Within HSE06 on r2SCAN+rVV10 geometries, Y-substituted wurtzite AlN (16.7% cation-site substitution) ((0001) film at -1% biaxial strain, one quasi-random Al40Y8N48 cell, lowest unconstrained path found for polarization reversal in 48 formula units) is found to have a calculated VBM–CBM gap (at the transition state) of 4.4 eV.